{"formula": "InB₃Sb₂As₂", "sg": "Amm2", "xc": "HSE06 hybrid DFT", "remark": "without LO-TO splitting", "highest optical phonon frequency at Γ [cm⁻¹]": 626}
{"formula": "CaCu₄As₂", "sg": "R-3m", "case": "sheared by +4.5% between the [0001] and [1-100] axes", "xc": "HISS", "D(E) averaged from about 0.2 eV below to about 0.2 eV above EF [states/eV per atom]": 0.080, "strain energy [meV per atom]": 2.357, "σ_shear [GPa]": 1.101}
{"formula": "Co₂AlSi₂", "sg": "P-3m1", "case": "+1.5% (10-10) biaxial strain", "xc": "DFT (PBEsol)", "D(E) averaged from about 0.2 eV below to about 0.2 eV above EF [states/eV per atom]": 0.295, "strain energy [meV per atom]": 6.956, "⟨σ∥⟩ (tension positive) [GPa]": 5.999}
{"formula": "PdNiO₂", "sg": "R-3m", "case": "+1% biaxial strain parallel to (0001), zero out-of-plane strain", "xc": "r2SCAN meta-GGA", "computed Eg [eV]": 0.0}